Computed values

amorphous HfO2 with 6.7 OH/nm², reaction O-[C4H12NSi]* + HfCp2Cl2 → O-Hf(C5H5)2Cl* + [C4H12NSi]Cl (HfCp2Cl2 = dichlorobis(cyclopentadienyl)hafnium) at a full inhibitor layer of bis(dimethylamino)dimethylsilane (bound by SiMe2(NMe2)2 + H* → SiC4H12N* + C2H7N; 1.7 per nm²), 1.19 nm² cell | ωB97M-V//r2SCAN+rVV10 (remark: not checked against measurements; from a constrained structure, not a true saddle; one patch of a glass that a learned potential made) | ETS − E(separated reactants): 2.95 eV | ETS − EIS, with the adsorbed state as initial state (IS): 3.74 eV
NH2NH adsorbed on Mo(110) with an Br precoverage of 6.2 nm⁻², 1.12 nm² cell | rev-vdW-DF2 (remark: this method missed its lab check on clean surfaces) | formation energy (reference species: NH3(g), H2(g)): 0.01 eV | adsorption energy relative to that on the clean surface (positive = destabilized): 0.39 eV